Simulation summary

otherwise hydrogen-covered (0001) face of 4H-SiC with bilayer steps, reaction NH3(g) → NH2* + H* (dissociative adsorption; NH2 goes to the Si atom and H to the C atom) at an atom of a step's edge and a top atom bonded to it (bare C and bare Si), 2.62 nm² cell
functional: transition-state theory on r2SCAN+rVV10
remark: this method missed its lab check on barriers
log10 of the surface reaction rate constant in s⁻¹, starting from the adsorbed state, at 1100 °C: 10.6
log10 of the surface reaction rate constant in s⁻¹, starting from the adsorbed state, at 1350 °C: 11.0
log10 of the surface reaction rate constant in s⁻¹, starting from the adsorbed state, at 1600 °C: 11.2

amorphous SiO₂ with a surface OH concentration of 4.1 per nm², reaction O-H* + O-SiH2I* → (O)2SiH2* + HI (later ligand exchange; following O-H* + SiH2I2 → O-SiH2I* + HI; the grafted Si is bonded to one O of the surface), 1.45 nm² cell
functional: transition-state theory on r2SCAN+rVV10
remark: this method missed its lab check on barriers; one patch of a glass that a learned potential made
log k (base 10, s⁻¹), 100 °C: 1.7
log k (base 10, s⁻¹), 200 °C: 3.6
log k (base 10, s⁻¹), 300 °C: 4.9
log k (base 10, s⁻¹), 400 °C: 5.8

H-covered GaN(0001), reaction GaH(g) + H* → GaH2* (insertion in a surface bond) at a surface Ga atom, H on three top atoms in four, 1.05 nm² cell
functional: transition-state theory on HSE06-D3(BJ)//r2SCAN+rVV10
remark: not checked against measurements
log10 of the surface reaction rate constant in s⁻¹, starting from the adsorbed state, at 700 °C: 4.2
log10 of the surface reaction rate constant in s⁻¹, starting from the adsorbed state, at 900 °C: 5.8
log10 of the surface reaction rate constant in s⁻¹, starting from the adsorbed state, at 1100 °C: 6.9

otherwise H-covered Si(110), reaction Cl* + H* → HCl(g) (recombinative desorption) at two bonded surface atoms (Si-Cl and Ge-H), 1.25 nm² cell
functional: transition-state theory on r2SCAN+rVV10
remark: this method missed its lab check on barriers; the products lie above the transition state
log k (base 10, s⁻¹), 400 °C: -4.5
log k (base 10, s⁻¹), 600 °C: -0.3
log k (base 10, s⁻¹), 800 °C: 2.3
log k (base 10, s⁻¹), 1000 °C: 4.1

otherwise Cl-covered Ge(001)-2×1, reaction BH3(g) → BH2* + H* (dissociative adsorption) at the two atoms of one dimer (bare Ge and bare Ge), 2.56 nm² cell
functional: transition-state theory on rev-vdW-DF2//r2SCAN+rVV10
remark: r2SCAN+rVV10 missed its lab check on barriers
log10 of the surface reaction rate constant in s⁻¹, starting from the adsorbed state, at 300 °C: 11.8
log10 of the surface reaction rate constant in s⁻¹, starting from the adsorbed state, at 400 °C: 12.0
log10 of the surface reaction rate constant in s⁻¹, starting from the adsorbed state, at 500 °C: 12.2

β-Si₃N₄ (0001) surface with NH₂ and NH densities of 6.0 and 6.0 nm⁻², respectively, reaction N-Hf(NMe2)3* + NH3 → N-Hf(NH2)(NMe2)2* + HNMe2 (co-reactant's ligand exchange; following N-H* + Hf(NMe2)4 → N-Hf(NMe2)3* + HNMe2; the grafted Hf is bonded to one NH and one NH2 of the surface), 1.50 nm² cell
functional: transition-state theory on rev-vdW-DF2//r2SCAN+rVV10
remark: r2SCAN+rVV10 missed its lab check on barriers
log10 of the surface reaction rate constant in s⁻¹, starting from the adsorbed state, at 300 °C: 6.3
log10 of the surface reaction rate constant in s⁻¹, starting from the adsorbed state, at 400 °C: 7.3

hydroxylated monoclinic HfO2(-111), with 2.3 terminal OH and 2.3 bridging OH per nm², reaction O-H* + O-MoO2Cl* → (O)2MoO2* + HCl (later ligand exchange; following O-H* + MoO2Cl2 → O-MoO2Cl* + HCl; the grafted Mo is bonded to two O of the surface), 1.31 nm² cell
functional: transition-state theory on ωB97M-V//r2SCAN+rVV10
remark: r2SCAN+rVV10 missed its lab check on barriers; a higher saddle may lie on the way; a lower path may exist; the saddle may be that of another motion
log k (base 10, s⁻¹), 100 °C: -28.5
log k (base 10, s⁻¹), 200 °C: -19.5
log k (base 10, s⁻¹), 300 °C: -13.6
log k (base 10, s⁻¹), 400 °C: -9.5

Si(110), with one H on each top Si atom, etch step (*Si)(*SiH)2SiH + HF(g) + NH3(g) → (*Si)(*SiH)2SiF + H2(g) + NH3(g) (HF replacing H, with NH3 as the proton's relay), 1.25 nm² cell
functional: transition-state theory on RPBE//r2SCAN+rVV10
remark: r2SCAN+rVV10 missed its lab check on barriers
log10 k (k in s⁻¹, reaction from the adsorbed state, 25 °C): -7.8
log10 k (k in s⁻¹, reaction from the adsorbed state, 250 °C): 0.1
log10 k (k in s⁻¹, reaction from the adsorbed state, 600 °C): 4.3

clean GaN(10-10), with one In atom in the nearest like top site that isn't bonded to the site, reaction Ga(CH3)3(g) → Ga(CH3)2* + CH3* (dissociative adsorption; Ga(CH3)2 goes to the N atom and CH3 to the Ga atom) at two bonded surface atoms (bare Ga and bare N), 1.32 nm² cell
functional: transition-state theory on r2SCAN+rVV10
remark: this method missed its lab check on barriers
log10 of the surface reaction rate constant in s⁻¹, starting from the adsorbed state, at 700 °C: 12.4
log10 of the surface reaction rate constant in s⁻¹, starting from the adsorbed state, at 900 °C: 12.4
log10 of the surface reaction rate constant in s⁻¹, starting from the adsorbed state, at 1100 °C: 12.5

Re(0001) with its terrace covered by 1.0 O per nm², etch step *ReO + *O → ReO2(g) (the Re is an adatom, and takes O from the terrace), 1.05 nm² cell
functional: transition-state theory on rev-vdW-DF2//r2SCAN+rVV10
remark: not checked against measurements; the products lie above the transition state
base-10 logarithm of the rate constant over the barrier, in s⁻¹, at 25 °C: 1.9
base-10 logarithm of the rate constant over the barrier, in s⁻¹, at 250 °C: 6.4
base-10 logarithm of the rate constant over the barrier, in s⁻¹, at 600 °C: 8.7

clean Cu(111), reaction SiH2Cl2 → SiH2Cl* + Cl* (dissociative adsorption), 0.88 nm² cell
functional: transition-state theory on rev-vdW-DF2//r2SCAN+rVV10
remark: r2SCAN+rVV10 missed its lab check on barriers
log10 of the surface reaction rate constant in s⁻¹, starting from the adsorbed state, at 300 °C: 8.9
log10 of the surface reaction rate constant in s⁻¹, starting from the adsorbed state, at 400 °C: 9.5

MgF2(110), ligand transfer F* + Si(CH3)4 → CH3* + SiF(CH3)3, which hands CH3 to a top Mg atom (originally bonded to 5 F), 1.58 nm² cell
functional: transition-state theory on r2SCAN+rVV10
remark: this method missed its lab check on barriers
log10 of the surface reaction rate constant in s⁻¹ at 150 °C, from the adsorbed state: -16.5
log10 of the surface reaction rate constant in s⁻¹ at 250 °C, from the adsorbed state: -10.8
log10 of the surface reaction rate constant in s⁻¹ at 350 °C, from the adsorbed state: -6.9

GaAs(110), with one OH on each top Ga and one H on each top As, etch step *Ga + *OH + HF(g) + H2O(g) → *Ga-F + H2O(g) + H2O(g) (HF turning OH into H2O, with H2O as the proton's relay), 1.35 nm² cell
functional: transition-state theory on RPBE//r2SCAN+rVV10
remark: not checked against measurements; the products lie above the transition state; the surface is metastable, as it has a lower form
log10 of the surface reaction rate constant in s⁻¹ at 25 °C, from the adsorbed state: 7.1
log10 of the surface reaction rate constant in s⁻¹ at 250 °C, from the adsorbed state: 9.2
log10 of the surface reaction rate constant in s⁻¹ at 600 °C, from the adsorbed state: 10.3

clean Ge(001)-(2×1) apart from the reaction site, reaction H* + H* → H2(g) (recombinative desorption) at the two atoms of one dimer (Ge-H and Sn-H), 2.56 nm² cell
functional: transition-state theory on HSE06-D3(BJ)//r2SCAN+rVV10
remark: r2SCAN+rVV10 missed its lab check on barriers; the surface rearranged as it relaxed
log k (base 10, s⁻¹), 300 °C: 0.2
log k (base 10, s⁻¹), 400 °C: 2.2
log k (base 10, s⁻¹), 500 °C: 3.6

H-terminated Si(001)-(2×1) with one Sn atom in the nearest equivalent surface site not bonded to the reaction site, reaction H* + H* → H2(g) (recombinative desorption) at the two atoms of one dimer (Si-H and Si-H), 2.36 nm² cell
functional: transition-state theory on r2SCAN+rVV10
remark: this method missed its lab check on barriers
log k (base 10, s⁻¹), 400 °C: -6.2
log k (base 10, s⁻¹), 600 °C: -1.7
log k (base 10, s⁻¹), 800 °C: 1.2
log k (base 10, s⁻¹), 1000 °C: 3.1

otherwise clean Al₀.₅Ga₀.₅As(110) surface, reaction CH3* + H* → CH4(g) (recombinative desorption) at two bonded surface atoms (Ga-CH3 and As-H), 1.36 nm² cell
functional: transition-state theory on RPBE//r2SCAN+rVV10
remark: r2SCAN+rVV10 missed its lab check on barriers; a higher saddle may lie on the way; one random arrangement of the alloy
log k (base 10, s⁻¹), 400 °C: 2.3
log k (base 10, s⁻¹), 550 °C: 4.2
log k (base 10, s⁻¹), 700 °C: 5.6